Simulation summary

Within hybrid DFT (HSE06), RbIrH2Cl8 (P-1) is found to have a theoretical minimum direct band gap of 1.23 eV.
Within hybrid DFT (HSE06), BiPtSbO6 (P-31c) is found to have a theoretical minimum direct band gap of 2.92 eV, a theoretical band gap including spin-orbit coupling of 2.64 eV and a theoretical minimum vertical band gap in the presence of SOC of 2.68 eV.
TlSmTe2 (R-3m) was studied in GW (G₀W₀@r²SCAN) (remark: 4f levels left out), where its theoretical minimum direct band gap equals 2.37 eV, its VBM quasiparticle weight Z equals 0.79, its Z factor at the conduction band edge equals 0.78, its theoretical band gap including spin-orbit coupling equals 1.32 eV and its theoretical minimum vertical band gap in the presence of SOC equals 2.20 eV.
B3N3H3F3 (R-3c) was studied in hybrid DFT (HSE06), where its theoretical minimum direct band gap equals 7.03 eV and its theoretical band gap including spin-orbit coupling equals 7.00 eV.
KNa4H5 (C2/m) was studied in hybrid DFT (HSE06), where its theoretical minimum direct band gap equals 4.52 eV and its theoretical band gap including spin-orbit coupling equals 4.50 eV.
CaMgSn (P21/m) was studied in hybrid DFT (HSE06), where its theoretical minimum direct band gap equals 0.27 eV, its theoretical band gap including spin-orbit coupling equals 0.13 eV and its theoretical minimum vertical band gap in the presence of SOC equals 0.13 eV.
ReTe2 (P-1) was studied in hybrid DFT (HSE06), where its theoretical minimum direct band gap equals 1.25 eV, its theoretical band gap including spin-orbit coupling equals 0.82 eV and its theoretical minimum vertical band gap in the presence of SOC equals 1.14 eV.
Within DFT (r2SCAN), Nd3FeGaSe7 (P6_3) (remark: 4f levels left out) is found to have a theoretical minimum direct band gap of 0.89 eV.
K2CeMgS4 (P2/m) was studied in hybrid DFT (HSE06), where its theoretical minimum direct band gap equals 2.52 eV, its theoretical band gap including spin-orbit coupling equals 2.20 eV and its theoretical minimum vertical band gap in the presence of SOC equals 2.40 eV.
Within hybrid DFT (HSE06), GaAsO4 (I-4) is found to have a theoretical minimum direct band gap of 6.03 eV and a theoretical band gap including spin-orbit coupling of 5.69 eV.
NaAcSe2 (R-3m) was studied in r²SCAN+rVV10, where its theoretical minimum direct band gap equals 3.09 eV and its theoretical band gap including spin-orbit coupling equals 2.58 eV.
Within GW (G₀W₀@r²SCAN), Zn2Ta2O7 (C2/m) is found to have a theoretical minimum direct band gap of 5.85 eV, a VBM quasiparticle weight Z of 0.77, a Z factor at the conduction band edge of 0.82, a theoretical band gap including spin-orbit coupling of 5.73 eV and a theoretical minimum vertical band gap in the presence of SOC of 5.84 eV.